DFT results

r²SCAN+U gives rhombohedral iron chlorine boracite a gap slope with pressure of -5.2 meV/GPa, a calculated gap slope with log volume of 0.76 eV, a calculated least direct gap slope with log volume of 0.90 eV, a log moment slope with log volume of 0.02 and a hydrostatic bulk modulus of 145 GPa.